[r2SCAN with HSE06's shift] amorphous indium-tellurium-selenium (15 at.% In, 67 at.% Te and 18 at.% Se) (remark: a learned potential made the glass): refractive index at 1550 nm = 4.495
[r2SCAN+rVV10] a-SiTe3 (remark: a learned potential made the glass; this method failed its lab check; its conductivities tend to be low): thermal conductivity at 600 K from Allen-Feldman theory = 0.112 W m⁻¹ K⁻¹